DFT results

formula & case & functional & remark & bare-surface work function Φ$_{0}$ [eV] \\
\hline
bare Cu(100) & ordered monolayer of the phosphonic acid C18H39O3P (R-PO(OH)2 → RPO3H* + ½ H2, R = octadecyl), 5.26 molecules per nm², 2 per cell & r2SCAN+rVV10 on rev-vdW-DF2 geometries & not checked against measurements & 4.66 \\